With r²SCAN, we obtain for a neutral N monovacancy (V_N) in HfNTi3 [Pmn2_1, orthorhombic] (supercell of 30 atoms) a mean radial shift ⟨Δr⟩ of the defect's first neighbours (negative if inward) of 0.015 Å and a maximum host-atom displacement Δr_max of 0.049 Å. Calculations on a neutral Pd monovacancy (V_Pd) (next to 7 Ni and 5 Pd) in CoNi4Pd3 [Pm, monoclinic] (supercell of 32 atoms) with GGA-PBEsol yield an electronic DOS in a window of about ±0.4 eV centered on the Fermi energy of 1.371 states/eV per atom, a spin polarization around the Fermi energy of -63.12 %, a cell spin magnetic moment of 21.86 μ_B and a maximum local spin moment of 1.964 μ_B. Calculations on the (110) surface of GdAu2In [Fm-3m] (9.8 Å film) with HSE yield a work function of 3.7 eV. With r2SCAN+rVV10, we obtain for substitutional Cl on the S site (Cl_S) in ordered NbWS0.5Te3.5 [P3m1, trigonal] (1-in-4 replacement) a substitution energy E_sub of 0.7 eV. Calculations on a neutral Cu monovacancy (V_Cu) in Ag3Cu [P4/mmm, tetragonal] (supercell of 32 atoms) with r²SCAN (remark: doubtful) yield an electronic DOS in a window of about ±0.4 eV centered on the Fermi energy of 0.291 states/eV per atom. With HSE, we obtain for substitutional Sb on the Bi site (Sb_Bi) in AlBiO3 [P4mm, tetragonal] (1-in-8 replacement) a substitution energy E_sub of 0.2 eV. Calculations on a (100) slab of Hg3STe2 [Imm2, orthorhombic] (11.2-Å-thick slab) with optPBE-vdW yield a valence band maximum below the vacuum level of 5.3 eV. With r²SCAN, we obtain for substitutional Sc on the Y site (Sc_Y) in YZn2Zr [Fm-3m, cubic] (1-in-8 replacement) an electronic DOS in a window of about ±0.4 eV centered on the Fermi energy of 0.837 states/eV per atom. Calculations on AuPd2Ta [Fmmm, orthorhombic] with GGA-PBEsol yield a bulk modulus K of 232 GPa. Calculations on substitutional Al on the Zn site (Al_Zn) in CuNb2Zn3 [P6_3/mmc, hexagonal] (1-in-18 replacement) with N12 (remark: doubtful: it includes the strain energy of another functional's geometry) yield a substitution energy E_sub of -0.8 eV. With DFT-LDA, we obtain for a (110) slab of Ag8Ni [I4/mmm, tetragonal] (18.0-Å-thick slab) an electronic DOS in a window of about ±0.2 eV centered on the Fermi energy of 0.346 states/eV per atom. Calculations on Ca3Ge2In3Ni [P-62m, hexagonal] with GGA-PBEsol yield an electronic DOS in a window of about ±0.2 eV centered on the Fermi energy of 0.277 states/eV per atom, an arithmetic mean of the Voigt and Reuss shear moduli of 42.05 GPa, a Young's modulus E in the Hill approximation of 102.7 GPa, an elastic modulus C11 of 111.5 GPa, an elastic modulus C12 of 34.75 GPa and an elastic modulus C13 of 40.54 GPa. Calculations on CdCu2S2SiTe2 [Fmm2, orthorhombic] with r²SCAN yield an orientationally averaged effective hole mass (harmonic average) of 0.500 m0. With r²SCAN, we obtain for Bi substituting for Te in Ag2TeS2Se [Cc] (1 in 8) a substitution energy E_sub of -0.2 eV. With optPBE-vdW, we obtain for a neutral O vacancy in MnS2O6F2 [P-3] (33-atom cell) a cell spin magnetic moment of 15 μ_B and a maximum local spin moment of 4.533 μ_B. With HSE, we obtain for substitutional Ti on the Al site (Ti_Al) in chalcopyrite AgAlSe2 [I-42d, tetragonal] (1-in-10 replacement) a calculated gap between the highest occupied and lowest unoccupied levels of 1.990 eV, a cell spin magnetic moment of 1 μ_B and a maximum local spin moment of 0.897 μ_B.